{"compound": "trigonal Sc2AlN3", "space_group": "P-3m1", "system": "+2% uniaxial strain along [11-20]", "method": "DFT (PBEsol)", "volume per atom [Å^3/atom]": 10.4}
{"compound": "monoclinic PtPdTeSe3", "space_group": "Pc", "method": "r2SCAN meta-GGA", "remark": "doubtful: it includes the strain energy of another functional's geometry", "ΔHf [eV atom⁻¹]": -0.29}
{"compound": "hexagonal Mo3InSe3", "space_group": "P63/m", "system": "-1.5% uniaxial strain along [11-20]", "method": "DFT (PBEsol)", "computed electronic band gap [eV]": 0.00, "experiment": "unstrained Mo3InSe3 (P63/m): band gap = 0 eV (a metal, no gap)"}
{"compound": "rhombohedral ScZnInO4", "space_group": "R3m", "method": "MACE-MPA-0+D3(BJ) (machine-learned potential)", "volume per atom [Å^3/atom]": 12.8}
{"compound": "rhombohedral NaAsF6", "space_group": "R-3", "method": "DFT-LDA", "volume per atom [Å^3/atom]": 11.1}
{"compound": "tetragonal Zn4GeSi3Sb8", "space_group": "P-4", "method": "HSE06@PBE", "computed electronic band gap [eV]": 0.75}
{"compound": "rhombohedral AuLiI2", "space_group": "R3m", "method": "HSE06 hybrid DFT", "computed electronic band gap [eV]": 1.67}
{"compound": "BaZrO2Se", "space_group": "P4/mmm", "system": "at 2.5 GPa", "method": "HSE06@PBE", "computed electronic band gap [eV]": 2.94}
{"compound": "orthorhombic BaGe6N8", "space_group": "Imm2", "method": "GLLB-SC", "electron effective mass m* [m_0]": 0.57}
{"compound": "trigonal LaYO3", "space_group": "P3m1", "system": "at 10 GPa", "method": "PET-OMat-S (machine-learned potential)", "remark": "without LO-TO splitting", "highest Γ-point phonon frequency [cm⁻¹]": 508}
{"compound": "monoclinic HfNbV2O8", "space_group": "C2/m", "system": "no spin", "method": "DFT-LDA", "volume per atom [Å^3/atom]": 10.6}
{"compound": "Mg2TlGa", "space_group": "F-43m", "method": "r2SCAN meta-GGA", "mass density [g/cm^3]": 5.938, "average distance from each atom to its closest neighbor [Å]": 3.083, "a [Å]": 7.120, "average of the 8 shortest interatomic distances from the Ga site [Å]": 3.083}
{"compound": "WMoSSe3", "space_group": "P3m1", "method": "GFN1-xTB (tight binding)", "remark": "doubtful: it relaxed to a cell whose proportions differ from the given one's by over 8%", "harmonic mean of the directional hole effective masses [m_0]": 0.685}
{"compound": "tetragonal Nb2CN", "space_group": "P4/mmm", "system": "+1% biaxial strain in the (001) plane", "method": "r2SCAN meta-GGA", "a [Å]": 3.176, "unit-cell edge length c [Å]": 4.422, "mass density [g/cm^3]": 7.885, "average distance from each atom to its closest neighbor [Å]": 2.211, "d_min(C–first shell) [Å]": 2.211, "longest center-to-vertex distance in the C coordination polyhedron [Å]": 2.246}
{"compound": "tetragonal Cs2InBiBrCl5", "space_group": "I4mm", "system": "-2.25% uniaxial strain along [001], other dimensions held", "method": "DFT (PBE)", "electron effective mass m* [m_0]": 0.26}
{"compound": "monoclinic LuScSi2O7", "space_group": "C2", "system": "-1.5% biaxial strain in the (001) plane", "method": "DFT (PBEsol)", "a [Å]": 6.496, "b-axis lattice constant [Å]": 8.488, "unit-cell edge length c [Å]": 4.768, "mass density [g/cm^3]": 5.005, "average distance from each atom to its closest neighbor [Å]": 1.720, "d_min(Si–first shell) [Å]": 1.626}
{"compound": "orthorhombic ScNbZr2F6", "space_group": "Amm2", "method": "rVV10", "mass density [g/cm^3]": 4.599, "average distance from each atom to its closest neighbor [Å]": 2.200, "a [Å]": 5.632, "b-axis lattice constant [Å]": 3.157, "unit-cell edge length c [Å]": 17.64, "average of the 2 shortest interatomic distances from the Zr site [Å]": 2.231}
{"compound": "Ru2CoPdSi8", "space_group": "R3m", "method": "MACE-MPA-0 (machine-learned potential)", "Hill-averaged shear modulus GH [GPa]": 11.04, "Young's modulus (Voigt–Reuss–Hill average) [GPa]": 32.35, "elastic stiffness constant C11 [GPa]": 171.0, "elastic stiffness constant C12 [GPa]": 135.0, "elastic stiffness constant C13 [GPa]": 155.2, "elastic stiffness constant C33 [GPa]": 193.2}
{"compound": "Sn2SeTe", "space_group": "P4/mmm", "system": "+1.5% biaxial strain in the (100) plane", "method": "r2SCAN meta-GGA", "volume per atom [Å^3/atom]": 30.5}
{"compound": "AlAsO4", "space_group": "I-4", "system": "+0.8% biaxial strain in the (001) plane", "method": "MACE-MPA-0+D3(BJ) (machine-learned potential)", "E_strained − E_unstrained [meV per atom]": 0.197, "average in-plane normal stress (+ tensile, − compressive) [GPa]": 0.239}
{"compound": "zinc-blende BeS", "system": "-2% uniaxial strain along [001]", "method": "PBEsol+D3(BJ)-ATM", "harmonic mean of the directional hole effective masses [m_0]": 0.438, "E_strained − E_unstrained [meV per atom]": 2.127, "uniaxial tensile stress (negative in compression) [GPa]": -2.417}
{"compound": "tetragonal CuBiOTe", "space_group": "P4/nmm", "system": "+2% biaxial strain in the (100) plane, other dimensions held", "method": "optB88-vdW", "remark": "doubtful", "electronic density of states near the Fermi level (within about 0.2 eV) [states/eV per atom]": 0.116}
{"compound": "tetragonal CoRu3AgCd3", "space_group": "P4mm", "method": "DFT (PBE)", "mass density [g/cm^3]": 10.03, "average distance from each atom to its closest neighbor [Å]": 2.702, "a [Å]": 4.025, "unit-cell edge length c [Å]": 8.245, "average of the 12 shortest interatomic distances from the Ru site [Å]": 2.785}
{"compound": "trigonal LiAgB2H8", "space_group": "P3m1", "method": "DFT (PBEsol)", "electron effective mass m* [m_0]": 0.67}